Calculated properties

Within HSE06 hybrid DFT, the (11-20) surface of Ir2CoPt (R3m) (6.7 Å film) is found to have a density of electronic states g(E) within roughly 0.2 eV on either side of the Fermi level of 0.489 states/eV per atom, a spin polarisation of the electronic states near the Fermi level of 7.87 % and a maximum site-projected spin moment of 2.450 μ_B. Within r2SCAN+rVV10, the (110) surface plane of NiCo₂Y₃ (P4/mmm) (9.4 Å thick film) is found to have a work function φ of 3.60 eV. The (112̄0) surface plane of FeMn (R3̄m) (6.1 Å thick film) was studied in MEAM (force field), where its surface energy γ equals 1.90 J/m2. Within GAM, the (100) surface plane of SrB₂C₂ (I4/mcm) (10.8 Å thick film) is found to have an electron affinity (EA) of 2.94 eV. Within r2SCAN meta-GGA, a bromine dopant on a sulfur site in CrSc₃S₆ (R3̄) (16.7% Br doping) is found to have a total magnetization of the cell of 4 μ_B and a maximum site-projected spin moment of 3.510 μ_B. The (110) surface plane of Co₂HfSc (P4/mmm) (4.4 Å thick film) was studied in PBEsol+DMFT, where its maximum PM-phase persistent d-shell moment equals 0.208 μ_B, its largest instantaneous d-shell magnetic moment equals 1.433 μ_B and its ratio of the quasiparticle effective mass to the band mass equals 1.289. Within GAM, CaSr₂BaS₄ (Cmmm) is found to have an orientationally averaged effective hole mass (harmonic average) of 0.612 mₑ, a VRH shear modulus G of 30.44 GPa, a Young's modulus (Voigt–Reuss–Hill average) of 75.06 GPa, a highest Γ-point phonon frequency of the simulation cell of 244.6 1/cm, an enthalpy of mixing ΔH_mix from the Cmmm end members Sr₃CaS₄ and Ba₃CaS₄ of -0.471 meV per atom and a Poisson's ratio (Voigt–Reuss–Hill average) of 0.233. A tantalum dopant on an iridium site in D019 Ir₃W (1 in every 18 substituted) was studied in HSE06 hybrid DFT, where its density of electronic states g(E) within roughly 0.4 eV on either side of the Fermi level equals 0.454 states/eV per atom. Pt substituting for Pd in 1T-PdSe2 (P-3m1) (1 in 9) was studied in r2SCAN meta-GGA (remark: doubtful: it includes the strain energy of another functional's geometry), where its substitutional energy equals -0.39 eV. Within r2SCAN+SOC, InZnScMg (F4̄3m) is found to have a calculated band gap of 0.00 eV. Co7Ni2 (P-31m) was studied in HSE06 hybrid DFT (remark: doubtful: the cells may be in different spin or electronic states, so their differences needn't come from the stated change), where its density of electronic states g(E) within roughly 0.4 eV on either side of the Fermi level equals 0.343 states/eV per atom, its spin polarisation of the electronic states near the Fermi level equals -54.65 % and its maximum site-projected spin moment equals 2.042 μ_B. The (110) surface plane of AlCoRh₂ (Fm3̄m) (8.3 Å thick film) was studied in r2SCAN meta-GGA, where its density of electronic states g(E) within roughly 0.2 eV on either side of the Fermi level equals 0.477 states/eV per atom and its maximum site-projected spin moment equals 2.274 μ_B.